Computed values

## ordered Hf₀.₅Zr₀.₅O₂ (No. 7), La–Ti complex (La(Zr)–Ti(Hf)), ordered alloy, ground-state structure in each charge state
DD-r2SCAN results
remark: the pair may not be bound; not checked against measurements
(-2/-3) defect level above the top of the valence band: 5.67 eV
d(ET − EV)/dp, -2/-3 level: 27 meV/GPa
pressure coefficient of the depth of the (-2/-3) charge transition level below the conduction band edge: -14 meV/GPa

## CH₃ on Mo(321) in the presence of preadsorbed acac (1.8 ligands/nm²), 1.67 nm² cell, acac: acetylacetonate
optB88-vdW//rev-vdW-DF2 results
remark: the same calculation in rev-vdW-DF2 missed its lab check on clean surfaces; the layer has a lower arrangement that the search missed
adsorption energy E_ads (negative = bound): -2.75 eV

## pristine Ru(0001) slab, band of the Ru-C stretch of CH bonded to two C and Ru (mixed with the Ru-N stretch of NH bonded to C and Ru; the lower in wavenumber of 2 such; one mode per cell) at the reacting site after the step aniline → NHPh* + H* (aniline dissociates at a bond to H), cell covering 1.0 square nanometres
r2SCAN+rVV10 results
remark: not checked against measurements; the product may have lower forms
absolute IR intensity A per cell (E-field perpendicular to the surface): 2.1 km/mol

## interstitial O atom at the boundary between fcc Ir grains meeting on (1 4̄ 1)/(1̄1 4̄ 5), asymmetric Σ27, 35.4°, MLFF-screened site, rank 2 out of 123 counting from the most stable, areal solute concentration 1.06 atoms/nm²
r2SCAN meta-GGA results
remark: not checked against measurements; the solute changed the boundary's structure
energy of segregation from the most favorable bulk Ir site (negative for exothermic segregation): -2.52 eV